DFT results

With HSE06 hybrid DFT, we obtain for BaSrCa$_{2}$Sb$_{2}$O [I4mm, #107] (-3.6% isotropic strain within the (001) plane) a lowest optical phonon at the zone centre (negative if imaginary) of 64.32 cm⁻¹.
Calculations on Co$_{3}$Ni [Pm-3m, #221] (at 3 GPa) with r2SCAN meta-GGA yield a lowest optical phonon at the zone centre (negative if imaginary) of 191.4 cm⁻¹.
Calculations on hexagonal Mn3Ge [P63/mmc] (-1.5% uniaxial strain along [0001]) with HSE06 hybrid DFT yield a lowest optical phonon at the zone centre (negative if imaginary) of 91.60 cm⁻¹.
Calculations on FeAs2 [Pnnm] with DFT (PBEsol) yield a lowest optical phonon at the zone centre (negative if imaginary) of 129.2 cm⁻¹.
With DFT-LDA, we obtain for LaNiO2 [P4/mmm] (-2.4% biaxial strain in the (001) plane) a lowest optical phonon at the zone centre (negative if imaginary) of 95.68 cm⁻¹.
Calculations on CdMg3SeTe3 [P3m1] with PET-MAD-S 1.6 (machine-learned potential) yield a lowest optical phonon at the zone centre (negative if imaginary) of 22.19 cm⁻¹.
With DFT (PBEsol), we obtain for BaAgSn [P4/nmm] a lowest optical phonon at the zone centre (negative if imaginary) of 37.01 cm⁻¹, a resistivity from phonons at 300 K (in the basal plane) of 46.05 μΩ cm, a resistivity from phonons at 300 K (along c) of 601.9 μΩ cm, an electron-phonon coupling constant λ of 0.576 and an electrons' mean free path at 300 K of 3.745 nm.
With DFT (PBEsol), we obtain for wurtzite BP [P63mc] (+2.25% biaxial strain in the (11-20) plane) a lowest optical phonon at the zone centre (negative if imaginary) of 213.6 cm⁻¹.
Calculations on LaMg$_{2}$Cu$_{2}$ [I4/mmm, #139] with MACE-MPA-0 (machine-learned potential) yield a lowest optical phonon at the zone centre (negative if imaginary) of 78.81 cm⁻¹.
With HSEsol, we obtain for Ru$_{3}$Pt [Pm-3m, #221] a lowest optical phonon at the zone centre (negative if imaginary) of 144.5 cm⁻¹.
With HSEsol, we obtain for Rh$_{7}$In [Fm-3m, #225] a lowest optical phonon at the zone centre (negative if imaginary) of 105.4 cm⁻¹.
Calculations on TaRh2 [Cmmm] (-0.8% biaxial strain in the (001) plane) with r2SCAN meta-GGA yield a lowest optical phonon at the zone centre (negative if imaginary) of 87.13 cm⁻¹.